DFT results

DFT-HSE06 gives neutral H in an interstitial position in TaCrGaC [P6̄m2, No. 187] (32-atom cell) a DOS near EF (about ±0.4 eV) of 0.275 states/eV per atom, a spin polarization around the Fermi energy of 35.67 %, a total magnetic moment per cell of 18.56 μ_B and a maximum local spin moment of 2.359 μ_B. DFT-PBEsol predicts that Sn on the Pb site in Ti₆Pb₂O [P3̄m1, No. 164] (1 in 6) has a ΔE_sub of -0.9 eV. BEEF-vdW gives BaMgZn₂Al₂ [P3̄m1, No. 164] a DOS near EF (about ±0.4 eV) of 0.477 states/eV per atom. r2SCAN+rVV10 gives a 2D sheet of ThSe₂Cl₂ [C2/m, No. 12] (3 layers) an electron effective mass m* of 1.41 m0.